First-principles data

- NbCoNi2Si5 (space group Imm2, orthorhombic): LDA theoretical band gap 0.00 eV
- HfTiW2Si2 (space group Amm2, orthorhombic): HSE06 theoretical band gap 0.00 eV